Relaxed structures from a DFT study of Zn substituting for Ti at the (113) twin boundary in C54 TiSi2

They can include metastable forms and reference structures, such as a clean host or a free molecule. Learned potentials proposed many of the starting structures, and made any amorphous part.

A periodic cell (Si96Ti47Zn), relaxed in r2SCAN with the first 20 atoms held:
144
Lattice="9.5151 0 0 3.6002 7.5218 0 0 0 28.5201" pbc="T T T"
Si 4.846 6.03 0.62
Si 9.604 6.03 0.62
Si 2.332 2.714 0.798
Si 7.089 2.714 0.798
Si 7.17 7.119 0.988
Si 11.927 7.119 0.988
Ti 4.736 3.611 1.325
Ti 9.494 3.611 1.325
Ti 1.089 0.76 1.959
Ti 5.847 0.76 1.959
Si 5.851 3.106 26.731
Si 10.609 3.106 26.731
Si 4.641 5.986 26.879
Si 9.398 5.986 26.879
Ti 3.598 1.864 27.319
Ti 8.355 1.864 27.319
Si 1.187 0.91 28.019
Si 5.945 0.91 28.019
Ti 2.397 4.916 28.019
Ti 7.155 4.916 28.019
Si 2.351 4.864 2.135
Si 7.109 4.865 2.132
Si 3.525 1.888 2.759
Si 8.282 1.886 2.759
Si 4.796 5.918 3.014
Si 9.557 5.916 3.013
Si 5.934 3.065 3.505
Si 10.691 3.063 3.509
Ti 7.146 7.045 3.668
Ti 11.903 7.043 3.671
Ti 3.541 4.148 4.304
Ti 8.298 4.149 4.301
Si 1.134 0.704 4.495
Si 5.893 0.708 4.492
Si 5.94 5.307 5.12
Si 10.693 5.302 5.122
Si 3.585 1.797 5.265
Si 8.345 1.799 5.264
Si 3.612 6.407 5.84
Si 8.373 6.412 5.833
Ti 5.946 2.939 6.042
Ti 10.708 2.934 6.051
Ti 2.364 0.033 6.631
Ti 7.125 0.031 6.619
Si 3.547 4.093 6.849
Si 8.309 4.103 6.838
Si 4.718 1.179 7.413
Si 9.479 1.17 7.417
Si 5.987 5.196 7.606
Si 10.766 5.19 7.619
Si 7.186 2.282 8.15
Si 2.425 2.284 8.18
Ti 3.59 6.338 8.389
Ti 8.356 6.348 8.382
Ti 4.778 3.426 8.983
Ti 9.532 3.417 8.976
Si 5.951 7.493 9.179
Si 10.707 7.511 9.169
Si 2.369 4.578 9.829
Si 7.159 4.577 9.756
Si 4.825 1.042 9.932
Si 9.578 1.036 9.94
Si 9.648 5.641 10.425
Si 4.823 5.691 10.504
Ti 2.409 2.213 10.729
Ti 7.144 2.228 10.679
Ti 7.166 6.784 11.337
Ti 11.948 6.767 11.319
Si 9.539 3.293 11.474
Si 4.765 3.409 11.552
Si 5.995 0.41 12.09
Si 1.207 0.452 12.143
Si 7.078 4.363 12.309
Si 2.667 4.327 12.503
Si 3.804 1.457 12.636
Si 8.418 1.474 12.631
Zn 9.5 5.395 12.915
Ti 4.829 5.626 13.04
Ti 6.017 2.53 13.744
Ti 10.683 2.639 13.756
Si 7.312 6.557 13.796
Si 12.058 6.603 13.793
Si 3.465 1.512 14.888
Si 8.284 1.512 14.891
Si 6.034 4.79 15.059
Si 10.711 4.904 15.051
Si 1.175 0.379 15.206
Si 5.936 0.463 15.401
Ti 3.578 3.964 15.502
Ti 8.377 3.916 15.638
Ti 7.192 6.799 16.244
Ti 11.981 6.795 16.235
Si 5.995 2.687 16.42
Si 10.733 2.675 16.381
Si 4.799 5.639 17.019
Si 9.547 5.685 17.012
Si 3.55 1.627 17.279
Si 8.293 1.623 17.285
Si 2.387 4.485 17.737
Si 7.154 4.497 17.784
Ti 1.192 0.489 17.921
Ti 5.947 0.506 17.981
Ti 4.794 3.389 18.573
Ti 9.557 3.392 18.558
Si 7.21 6.836 18.771
Si 11.968 6.829 18.763
Si 2.399 2.226 19.383
Si 7.167 2.237 19.399
Si 4.759 5.737 19.526
Si 9.513 5.732 19.54
Si 4.731 1.127 20.125
Si 9.499 1.114 20.101
Ti 2.399 4.59 20.299
Ti 7.157 4.594 20.32
Ti 5.984 7.49 20.903
Ti 10.741 7.492 20.897
Si 4.799 3.434 21.117
Si 9.556 3.428 21.108
Si 3.631 6.336 21.686
Si 8.39 6.341 21.692
Si 2.358 2.328 21.883
Si 7.115 2.326 21.89
Si 5.939 5.227 22.445
Si 10.698 5.22 22.436
Ti 9.525 1.168 22.649
Ti 4.766 1.17 22.658
Ti 3.584 4.081 23.263
Ti 8.343 4.08 23.261
Si 2.417 0.011 23.443
Si 7.175 0.005 23.439
Si 5.988 2.913 24.071
Si 10.745 2.911 24.067
Si 3.562 6.448 24.204
Si 8.32 6.445 24.207
Si 3.541 1.808 24.785
Si 8.299 1.806 24.782
Ti 5.993 5.259 24.976
Ti 10.751 5.259 24.973
Ti 1.192 0.704 25.587
Ti 5.95 0.703 25.585
Si 3.609 4.065 25.831
Si 8.367 4.063 25.83
Si 7.151 7.059 26.374
Si 11.908 7.059 26.372

A periodic cell (Si96Ti47Zn), relaxed in r2SCAN with the first 20 atoms held:
144
Lattice="9.5151 0 0 3.6002 7.5218 0 0 0 28.5201" pbc="T T T"
Si 4.846 6.03 0.62
Si 9.604 6.03 0.62
Si 2.332 2.714 0.798
Si 7.089 2.714 0.798
Si 7.17 7.119 0.988
Si 11.927 7.119 0.988
Ti 4.736 3.611 1.325
Ti 9.494 3.611 1.325
Ti 1.089 0.76 1.959
Ti 5.847 0.76 1.959
Si 5.851 3.106 26.731
Si 10.609 3.106 26.731
Si 4.641 5.986 26.879
Si 9.398 5.986 26.879
Ti 3.598 1.864 27.319
Ti 8.355 1.864 27.319
Si 1.187 0.91 28.019
Si 5.945 0.91 28.019
Ti 2.397 4.916 28.019
Ti 7.155 4.916 28.019
Si 2.337 4.868 2.134
Si 7.094 4.868 2.134
Si 3.517 1.899 2.766
Si 8.274 1.898 2.764
Si 4.775 5.923 3.015
Si 9.533 5.924 3.015
Si 5.912 3.076 3.514
Si 10.671 3.076 3.515
Ti 7.118 7.057 3.67
Ti 11.877 7.057 3.671
Ti 3.511 4.167 4.314
Ti 8.268 4.167 4.312
Si 1.099 0.722 4.498
Si 5.857 0.723 4.497
Si 5.9 5.327 5.131
Si 10.659 5.327 5.129
Si 3.54 1.818 5.276
Si 8.298 1.818 5.276
Si 8.32 6.438 5.849
Si 3.563 6.437 5.853
Ti 5.896 2.961 6.054
Ti 10.654 2.961 6.055
Ti 2.311 0.062 6.641
Ti 7.066 0.065 6.639
Si 3.492 4.125 6.858
Si 8.246 4.126 6.855
Si 4.662 1.216 7.433
Si 9.417 1.213 7.431
Si 5.928 5.221 7.626
Si 10.68 5.226 7.619
Si 2.351 2.325 8.187
Si 7.106 2.331 8.19
Ti 3.518 6.38 8.401
Ti 8.271 6.385 8.392
Ti 4.695 3.474 9.017
Ti 9.455 3.473 9.005
Si 2.261 0.013 9.187
Si 7.019 0.019 9.181
Si 2.285 4.629 9.794
Si 7.037 4.639 9.811
Si 4.722 1.106 9.945
Si 9.475 1.104 9.943
Si 9.487 5.744 10.531
Si 4.739 5.734 10.556
Ti 2.283 2.273 10.722
Ti 7.045 2.286 10.728
Ti 7.095 6.852 11.319
Ti 11.843 6.855 11.318
Si 4.654 3.476 11.604
Si 9.422 3.485 11.581
Si 1.122 0.456 12.114
Si 5.885 0.493 12.12
Si 2.318 4.476 12.33
Si 7.164 4.449 12.408
Si 3.63 1.558 12.647
Si 8.416 1.558 12.625
Ti 4.614 5.646 13.138
Ti 9.393 5.68 13.096
Ti 10.684 2.6 13.735
Si 6.981 6.741 13.741
Ti 5.911 2.634 13.767
Si 11.71 6.721 13.754
Si 3.509 1.508 14.917
Si 8.322 1.46 14.889
Si 6.149 4.827 14.998
Si 10.867 4.798 15.011
Si 1.216 0.313 15.217
Si 5.921 0.366 15.203
Ti 8.449 3.855 15.619
Zn 3.776 3.892 15.652
Ti 7.332 6.738 16.203
Ti 12.114 6.713 16.212
Si 6.214 2.578 16.425
Si 10.706 2.571 16.364
Si 9.686 5.596 16.993
Si 4.976 5.628 17.074
Si 8.376 1.554 17.289
Si 3.638 1.495 17.372
Si 7.246 4.442 17.77
Si 2.448 4.459 17.799
Ti 6.048 0.43 17.923
Ti 1.285 0.458 17.94
Ti 9.665 3.335 18.552
Ti 4.895 3.351 18.561
Si 7.294 6.771 18.762
Si 12.058 6.775 18.765
Si 2.476 2.195 19.413
Si 7.247 2.182 19.399
Si 9.599 5.694 19.521
Si 4.829 5.704 19.552
Si 4.827 1.084 20.1
Si 9.571 1.073 20.114
Ti 2.483 4.556 20.332
Ti 7.225 4.555 20.311
Ti 6.067 7.458 20.907
Ti 10.816 7.458 20.896
Si 4.868 3.402 21.113
Si 9.631 3.397 21.111
Si 3.699 6.317 21.704
Si 8.464 6.306 21.689
Si 2.418 2.292 21.9
Si 7.177 2.292 21.892
Si 6.004 5.201 22.445
Si 10.752 5.202 22.445
Ti 4.815 1.141 22.651
Ti 9.574 1.148 22.662
Ti 3.636 4.062 23.259
Ti 8.395 4.057 23.255
Si 6.059 7.51 23.448
Si 10.817 7.509 23.445
Si 6.03 2.897 24.069
Si 10.788 2.901 24.072
Si 3.596 6.427 24.213
Si 8.353 6.424 24.207
Si 3.578 1.794 24.78
Si 8.334 1.793 24.782
Ti 6.015 5.246 24.981
Ti 10.773 5.247 24.983
Ti 1.22 0.695 25.585
Ti 5.977 0.694 25.585
Si 3.625 4.056 25.83
Si 8.382 4.057 25.829
Si 7.164 7.057 26.372
Si 11.921 7.057 26.377

A periodic cell (Si96Ti47Zn), relaxed in r2SCAN with the first 20 atoms held:
144
Lattice="9.5151 0 0 3.6002 7.5218 0 0 0 28.5201" pbc="T T T"
Si 4.846 6.03 0.62
Si 9.604 6.03 0.62
Si 2.332 2.714 0.798
Si 7.089 2.714 0.798
Si 7.17 7.119 0.988
Si 11.927 7.119 0.988
Ti 4.736 3.611 1.325
Ti 9.494 3.611 1.325
Ti 1.089 0.76 1.959
Ti 5.847 0.76 1.959
Si 5.851 3.106 26.731
Si 10.609 3.106 26.731
Si 4.641 5.986 26.879
Si 9.398 5.986 26.879
Ti 3.598 1.864 27.319
Ti 8.355 1.864 27.319
Si 1.187 0.91 28.019
Si 5.945 0.91 28.019
Ti 2.397 4.916 28.019
Ti 7.155 4.916 28.019
Si 2.35 4.868 2.132
Si 7.106 4.868 2.133
Si 3.525 1.896 2.763
Si 8.282 1.896 2.763
Si 4.795 5.925 3.016
Si 9.553 5.925 3.015
Si 5.929 3.075 3.509
Si 10.686 3.076 3.509
Ti 7.143 7.054 3.669
Ti 11.9 7.055 3.668
Ti 3.534 4.164 4.305
Ti 8.291 4.164 4.305
Si 1.131 0.722 4.494
Si 5.889 0.721 4.495
Si 5.933 5.323 5.126
Si 10.69 5.326 5.127
Si 3.579 1.817 5.269
Si 8.336 1.815 5.268
Si 3.6 6.435 5.84
Si 8.359 6.433 5.842
Ti 5.941 2.957 6.049
Ti 10.698 2.96 6.047
Ti 2.353 0.059 6.629
Ti 7.112 0.06 6.635
Si 3.544 4.122 6.847
Si 8.299 4.121 6.847
Si 4.71 1.207 7.423
Si 9.467 1.21 7.424
Si 5.987 5.224 7.621
Si 10.749 5.225 7.624
Si 2.408 2.325 8.171
Si 7.165 2.32 8.176
Ti 3.584 6.38 8.385
Ti 8.342 6.378 8.385
Ti 4.766 3.462 8.992
Ti 9.522 3.466 8.988
Si 2.33 0.018 9.172
Si 7.108 0.011 9.192
Si 2.372 4.64 9.805
Si 7.126 4.63 9.802
Si 4.791 1.094 9.939
Si 9.543 1.092 9.944
Si 4.817 5.735 10.509
Si 9.567 5.746 10.514
Ti 2.36 2.286 10.698
Ti 7.12 2.286 10.708
Ti 7.16 6.837 11.308
Ti 11.918 6.837 11.378
Si 9.528 3.489 11.547
Si 4.739 3.471 11.56
Si 1.197 0.491 12.115
Si 5.969 0.474 12.116
Si 2.519 4.431 12.468
Si 7.298 4.419 12.48
Si 3.717 1.53 12.587
Si 8.499 1.604 12.609
Ti 4.789 5.676 13.033
Ti 9.571 5.671 13.049
Ti 5.951 2.616 13.743
Si 7.212 6.606 13.731
Ti 10.698 2.623 13.751
Si 12.031 6.535 13.933
Si 8.233 1.4 14.852
Si 3.511 1.558 14.861
Si 6.036 4.806 15.02
Si 1.264 0.359 15.094
Si 5.819 0.36 15.074
Si 10.725 4.831 15.085
Ti 8.382 3.847 15.568
Ti 3.582 4.01 15.551
Ti 7.224 6.765 16.203
Si 5.978 2.622 16.357
Si 10.703 2.605 16.366
Zn 12.053 6.691 16.512
Si 4.919 5.567 17.068
Si 9.481 5.564 17.079
Si 3.538 1.586 17.27
Si 8.281 1.639 17.261
Si 2.42 4.297 17.81
Si 7.165 4.412 17.758
Ti 1.205 0.432 17.931
Ti 5.962 0.445 17.893
Ti 4.828 3.329 18.561
Ti 9.566 3.341 18.576
Si 7.22 6.787 18.748
Si 12.012 6.767 18.907
Si 2.42 2.167 19.401
Si 7.181 2.176 19.4
Si 4.757 5.69 19.53
Si 9.539 5.695 19.558
Si 4.758 1.075 20.096
Si 9.502 1.096 20.114
Ti 2.411 4.547 20.313
Ti 7.169 4.558 20.314
Ti 5.997 7.451 20.889
Ti 10.744 7.469 20.926
Si 4.818 3.39 21.111
Si 9.573 3.396 21.126
Si 3.64 6.312 21.701
Si 8.394 6.309 21.698
Si 2.367 2.292 21.892
Si 7.125 2.306 21.894
Si 5.947 5.197 22.44
Si 10.701 5.208 22.445
Ti 4.778 1.142 22.648
Ti 9.533 1.147 22.66
Ti 3.593 4.061 23.258
Ti 8.348 4.065 23.264
Si 6.028 7.507 23.441
Si 10.786 7.51 23.458
Si 5.993 2.895 24.073
Si 10.752 2.898 24.073
Si 3.568 6.428 24.214
Si 8.326 6.432 24.21
Si 3.547 1.795 24.778
Si 8.303 1.798 24.786
Ti 5.997 5.246 24.975
Ti 10.757 5.246 24.979
Ti 1.197 0.695 25.586
Ti 5.952 0.697 25.59
Si 3.615 4.058 25.829
Si 8.372 4.059 25.831
Si 7.152 7.055 26.373
Si 11.909 7.055 26.378

A periodic cell (Si96Ti47Zn), relaxed in r2SCAN with the first 20 atoms held:
144
Lattice="9.5151 0 0 3.6002 7.5218 0 0 0 28.5201" pbc="T T T"
Si 4.846 6.03 0.62
Si 9.604 6.03 0.62
Si 2.332 2.714 0.798
Si 7.089 2.714 0.798
Si 7.17 7.119 0.988
Si 11.927 7.119 0.988
Ti 4.736 3.611 1.325
Ti 9.494 3.611 1.325
Ti 1.089 0.76 1.959
Ti 5.847 0.76 1.959
Si 5.851 3.106 26.731
Si 10.609 3.106 26.731
Si 4.641 5.986 26.879
Si 9.398 5.986 26.879
Ti 3.598 1.864 27.319
Ti 8.355 1.864 27.319
Si 1.187 0.91 28.019
Si 5.945 0.91 28.019
Ti 2.397 4.916 28.019
Ti 7.155 4.916 28.019
Si 2.343 4.867 2.134
Si 7.101 4.868 2.132
Si 3.521 1.895 2.763
Si 8.279 1.896 2.762
Si 4.784 5.923 3.014
Si 9.543 5.923 3.014
Si 5.92 3.075 3.509
Si 10.678 3.074 3.513
Ti 7.129 7.054 3.668
Ti 11.888 7.053 3.669
Ti 3.522 4.163 4.309
Ti 8.279 4.164 4.305
Si 1.115 0.72 4.497
Si 5.871 0.721 4.493
Si 5.916 5.323 5.127
Si 10.672 5.323 5.126
Si 3.556 1.813 5.27
Si 8.313 1.818 5.266
Si 3.582 6.428 5.844
Si 8.34 6.434 5.841
Ti 5.918 2.958 6.049
Ti 10.674 2.958 6.057
Ti 2.332 0.058 6.639
Ti 7.088 0.061 6.629
Si 8.269 4.127 6.85
Si 3.517 4.117 6.855
Si 4.682 1.212 7.422
Si 9.446 1.199 7.411
Si 5.962 5.209 7.619
Si 10.715 5.223 7.619
Si 2.374 2.315 8.195
Si 7.137 2.325 8.174
Ti 3.555 6.372 8.384
Ti 8.3 6.384 8.385
Ti 4.724 3.46 9.014
Ti 9.487 3.471 8.999
Si 2.301 0.003 9.186
Si 7.052 0.008 9.17
Si 2.312 4.627 9.796
Si 7.079 4.629 9.81
Si 4.756 1.093 9.943
Si 9.472 1.109 9.905
Si 4.782 5.68 10.517
Si 9.533 5.735 10.508
Ti 2.338 2.263 10.741
Ti 7.105 2.277 10.713
Ti 7.134 6.807 11.332
Ti 11.884 6.839 11.315
Si 4.658 3.467 11.602
Si 9.464 3.493 11.553
Si 1.141 0.346 11.911
Si 5.966 0.47 12.085
Si 2.371 4.426 12.427
Si 7.267 4.391 12.534
Si 3.773 1.467 12.607
Si 8.378 1.532 12.662
Ti 4.67 5.653 13.082
Ti 9.446 5.691 13.085
Zn 1.321 2.277 13.603
Ti 5.915 2.599 13.773
Si 7.012 6.646 13.771
Si 11.856 6.584 13.761
Si 8.041 1.411 14.93
Si 3.757 1.459 14.917
Si 10.78 4.705 15.001
Si 6.034 4.812 15.061
Si 5.934 0.264 15.209
Si 1.25 0.253 15.318
Ti 3.656 3.889 15.642
Ti 8.398 3.87 15.555
Ti 7.332 6.732 16.232
Ti 12.051 6.721 16.216
Si 6.039 2.635 16.416
Si 1.315 2.664 16.376
Si 4.872 5.621 17.036
Si 9.647 5.582 17.033
Si 3.565 1.584 17.292
Si 8.379 1.572 17.284
Si 2.442 4.444 17.805
Si 7.225 4.436 17.772
Ti 6.011 0.447 17.942
Ti 1.25 0.468 17.928
Ti 4.846 3.349 18.571
Ti 9.613 3.344 18.577
Si 7.265 6.784 18.77
Si 12.023 6.784 18.769
Si 2.451 2.204 19.402
Si 7.215 2.191 19.392
Si 4.81 5.706 19.541
Si 9.571 5.701 19.535
Si 4.785 1.086 20.106
Si 9.545 1.091 20.113
Ti 2.45 4.567 20.335
Ti 7.207 4.558 20.316
Ti 6.034 7.465 20.902
Ti 10.789 7.464 20.903
Si 4.843 3.4 21.116
Si 9.603 3.406 21.121
Si 3.677 6.321 21.695
Si 8.432 6.314 21.693
Si 2.395 2.3 21.894
Si 7.152 2.3 21.889
Si 5.977 5.202 22.442
Si 10.731 5.207 22.449
Ti 4.798 1.146 22.654
Ti 9.558 1.149 22.658
Ti 3.616 4.065 23.261
Ti 8.373 4.063 23.262
Si 6.044 7.513 23.446
Si 10.803 7.514 23.446
Si 6.014 2.9 24.068
Si 10.772 2.901 24.073
Si 3.584 6.431 24.21
Si 8.343 6.431 24.209
Si 3.564 1.796 24.781
Si 8.32 1.797 24.782
Ti 6.008 5.248 24.98
Ti 10.766 5.249 24.982
Ti 1.21 0.696 25.587
Ti 5.968 0.696 25.587
Si 3.62 4.058 25.83
Si 8.377 4.059 25.831
Si 7.159 7.057 26.373
Si 11.917 7.057 26.374

A periodic cell (Si96Ti47Zn), relaxed in r2SCAN with the first 20 atoms held:
144
Lattice="9.5151 0 0 3.6002 7.5218 0 0 0 28.5201" pbc="T T T"
Si 4.846 6.03 0.62
Si 9.604 6.03 0.62
Si 2.332 2.714 0.798
Si 7.089 2.714 0.798
Si 7.17 7.119 0.988
Si 11.927 7.119 0.988
Ti 4.736 3.611 1.325
Ti 9.494 3.611 1.325
Ti 1.089 0.76 1.959
Ti 5.847 0.76 1.959
Si 5.851 3.106 26.731
Si 10.609 3.106 26.731
Si 4.641 5.986 26.879
Si 9.398 5.986 26.879
Ti 3.598 1.864 27.319
Ti 8.355 1.864 27.319
Si 1.187 0.91 28.019
Si 5.945 0.91 28.019
Ti 2.397 4.916 28.019
Ti 7.155 4.916 28.019
Si 2.353 4.866 2.13
Si 7.111 4.863 2.135
Si 3.527 1.884 2.755
Si 8.283 1.889 2.758
Si 4.802 5.92 3.012
Si 9.558 5.917 3.011
Si 5.942 3.061 3.507
Si 10.698 3.066 3.497
Ti 7.152 7.042 3.673
Ti 11.906 7.046 3.666
Ti 8.302 4.148 4.304
Ti 3.547 4.15 4.291
Si 1.137 0.713 4.49
Si 5.896 0.702 4.495
Si 5.942 5.295 5.118
Si 10.699 5.304 5.112
Si 3.595 1.797 5.257
Si 8.346 1.797 5.26
Si 3.622 6.407 5.824
Si 8.383 6.401 5.839
Ti 10.713 2.939 6.035
Ti 5.949 2.926 6.057
Ti 2.368 0.026 6.624
Ti 7.133 0.03 6.617
Si 3.554 4.107 6.831
Si 8.324 4.083 6.848
Si 4.721 1.157 7.423
Si 9.497 1.175 7.4
Si 6.01 5.176 7.61
Si 10.776 5.181 7.603
Si 2.492 2.244 8.063
Si 7.191 2.279 8.171
Ti 3.607 6.341 8.374
Ti 8.377 6.319 8.393
Ti 4.789 3.395 8.97
Ti 9.54 3.418 9.011
Si 5.971 7.385 9.116
Si 10.71 7.476 9.175
Si 2.347 4.617 9.758
Si 7.146 4.581 9.795
Si 4.924 0.982 9.914
Si 9.44 1.013 9.901
Zn 2.237 2.2 10.519
Si 4.791 5.698 10.515
Si 9.623 5.672 10.525
Ti 7.128 2.226 10.718
Ti 11.955 6.735 11.348
Ti 7.16 6.81 11.329
Si 4.858 3.452 11.536
Si 9.386 3.466 11.608
Si 5.909 0.467 12.162
Si 1.216 0.435 12.266
Si 7.265 4.384 12.491
Si 8.507 1.467 12.605
Si 3.558 1.611 12.554
Si 2.555 4.426 12.747
Ti 4.817 5.598 13.018
Ti 9.559 5.644 13.042
Ti 5.868 2.613 13.758
Ti 10.673 2.605 13.792
Si 7.24 6.532 13.784
Si 12.031 6.624 13.822
Si 3.495 1.504 14.857
Si 8.241 1.527 14.877
Si 5.981 4.82 15.093
Si 10.757 4.841 15.093
Si 5.921 0.407 15.242
Si 1.164 0.433 15.284
Ti 3.587 3.939 15.58
Ti 8.349 3.951 15.568
Ti 7.207 6.796 16.235
Ti 11.956 6.812 16.265
Si 5.966 2.673 16.395
Si 10.732 2.688 16.415
Si 4.783 5.657 17.035
Si 9.539 5.652 17.048
Si 3.519 1.633 17.264
Si 8.279 1.64 17.283
Si 2.386 4.48 17.777
Si 7.145 4.474 17.772
Ti 1.175 0.497 17.946
Ti 5.934 0.496 17.936
Ti 4.79 3.383 18.575
Ti 9.545 3.388 18.582
Si 7.192 6.834 18.763
Si 11.951 6.832 18.78
Si 2.399 2.224 19.393
Si 7.15 2.225 19.396
Si 4.75 5.729 19.54
Si 9.507 5.733 19.544
Si 4.727 1.113 20.112
Si 9.484 1.117 20.118
Ti 2.392 4.586 20.319
Ti 7.148 4.588 20.318
Ti 5.975 7.486 20.901
Ti 10.733 7.489 20.908
Si 4.793 3.425 21.118
Si 9.55 3.426 21.122
Si 3.623 6.336 21.694
Si 8.379 6.336 21.694
Si 2.352 2.322 21.89
Si 7.111 2.324 21.892
Si 5.931 5.221 22.445
Si 10.69 5.222 22.446
Ti 4.762 1.165 22.655
Ti 9.519 1.165 22.657
Ti 3.578 4.079 23.264
Ti 8.335 4.08 23.265
Si 2.413 0.005 23.444
Si 7.172 0.005 23.447
Si 5.982 2.91 24.072
Si 10.74 2.91 24.072
Si 3.559 6.445 24.208
Si 8.318 6.446 24.208
Si 3.538 1.806 24.784
Si 8.295 1.806 24.786
Ti 5.992 5.258 24.977
Ti 10.75 5.257 24.976
Ti 1.189 0.703 25.588
Ti 5.946 0.703 25.588
Si 3.609 4.063 25.832
Si 8.367 4.064 25.832
Si 7.148 7.059 26.373
Si 11.906 7.058 26.376

A periodic cell (Si96Ti47Zn), relaxed in r2SCAN with the first 20 atoms held:
144
Lattice="9.5151 0 0 3.6002 7.5218 0 0 0 28.5201" pbc="T T T"
Si 4.846 6.03 0.62
Si 9.604 6.03 0.62
Si 2.332 2.714 0.798
Si 7.089 2.714 0.798
Si 7.17 7.119 0.988
Si 11.927 7.119 0.988
Ti 4.736 3.611 1.325
Ti 9.494 3.611 1.325
Ti 1.089 0.76 1.959
Ti 5.847 0.76 1.959
Si 5.851 3.106 26.731
Si 10.609 3.106 26.731
Si 4.641 5.986 26.879
Si 9.398 5.986 26.879
Ti 3.598 1.864 27.319
Ti 8.355 1.864 27.319
Si 1.187 0.91 28.019
Si 5.945 0.91 28.019
Ti 2.397 4.916 28.019
Ti 7.155 4.916 28.019
Si 2.354 4.867 2.133
Si 7.11 4.868 2.131
Si 3.526 1.891 2.76
Si 8.282 1.893 2.761
Si 4.798 5.922 3.015
Si 9.554 5.926 3.011
Si 5.934 3.072 3.504
Si 10.689 3.07 3.504
Ti 7.148 7.05 3.671
Ti 11.905 7.051 3.672
Ti 3.538 4.157 4.307
Ti 8.296 4.163 4.299
Si 1.139 0.715 4.497
Si 5.892 0.721 4.491
Si 5.938 5.319 5.122
Si 10.699 5.312 5.108
Si 3.59 1.799 5.261
Si 8.35 1.813 5.263
Si 3.609 6.422 5.846
Si 8.373 6.429 5.837
Ti 10.714 2.947 6.038
Ti 5.944 2.956 6.045
Ti 2.357 0.049 6.644
Ti 7.125 0.056 6.619
Si 8.307 4.108 6.838
Si 3.558 4.098 6.852
Si 4.719 1.194 7.425
Si 9.468 1.206 7.425
Si 6.003 5.213 7.62
Si 10.718 5.229 7.583
Si 2.427 2.26 8.165
Si 7.187 2.313 8.156
Ti 3.599 6.366 8.4
Ti 8.376 6.359 8.392
Ti 4.801 3.418 8.989
Ti 9.528 3.446 8.986
Si 2.316 0.005 9.204
Si 7.092 0.036 9.154
Si 2.404 4.456 9.557
Si 7.152 4.604 9.791
Si 9.516 1.079 9.949
Si 4.839 1.046 9.968
Si 4.932 5.644 10.476
Si 9.519 5.693 10.514
Ti 2.321 2.28 10.742
Ti 7.112 2.266 10.711
Zn 12.007 6.477 11.109
Ti 7.163 6.808 11.335
Si 4.701 3.448 11.554
Si 9.502 3.447 11.571
Si 1.278 0.481 12.212
Si 5.958 0.476 12.197
Si 7.276 4.387 12.472
Si 3.715 1.502 12.636
Si 8.481 1.467 12.587
Si 2.662 4.247 12.827
Ti 4.767 5.637 13.04
Ti 9.554 5.628 13.025
Si 11.912 6.605 13.648
Ti 5.933 2.622 13.774
Ti 10.658 2.561 13.8
Si 7.227 6.543 13.791
Si 3.465 1.443 14.9
Si 8.248 1.469 14.861
Si 5.986 4.817 15.087
Si 10.788 4.794 15.059
Si 1.152 0.395 15.318
Si 5.947 0.41 15.267
Ti 3.598 3.872 15.603
Ti 8.359 3.907 15.571
Ti 11.983 6.758 16.207
Ti 7.239 6.759 16.251
Si 10.751 2.647 16.43
Si 5.992 2.654 16.407
Si 4.794 5.632 17.03
Si 9.567 5.62 17.032
Si 3.548 1.595 17.288
Si 8.3 1.604 17.27
Si 7.169 4.446 17.774
Si 2.401 4.457 17.779
Ti 5.953 0.465 17.946
Ti 1.196 0.468 17.964
Ti 4.804 3.36 18.576
Ti 9.56 3.361 18.587
Si 7.21 6.802 18.774
Si 11.968 6.808 18.755
Si 2.41 2.206 19.4
Si 7.17 2.202 19.39
Si 4.762 5.708 19.541
Si 9.519 5.71 19.538
Si 4.743 1.093 20.116
Si 9.493 1.096 20.119
Ti 2.403 4.569 20.32
Ti 7.161 4.565 20.319
Ti 5.987 7.469 20.904
Ti 10.746 7.468 20.9
Si 4.804 3.407 21.12
Si 9.56 3.409 21.124
Si 3.635 6.32 21.694
Si 8.392 6.32 21.694
Si 2.364 2.305 21.892
Si 7.119 2.306 21.89
Si 5.94 5.208 22.445
Si 10.699 5.208 22.446
Ti 4.771 1.151 22.658
Ti 9.528 1.151 22.66
Ti 3.586 4.068 23.264
Ti 8.343 4.068 23.265
Si 6.022 7.515 23.447
Si 10.779 7.516 23.445
Si 5.99 2.902 24.069
Si 10.746 2.903 24.071
Si 3.565 6.435 24.209
Si 8.322 6.435 24.209
Si 3.543 1.799 24.785
Si 8.299 1.799 24.785
Ti 5.997 5.25 24.979
Ti 10.754 5.251 24.978
Ti 1.193 0.698 25.587
Ti 5.95 0.698 25.587
Si 3.612 4.06 25.831
Si 8.37 4.059 25.832
Si 7.151 7.056 26.376
Si 11.908 7.056 26.376
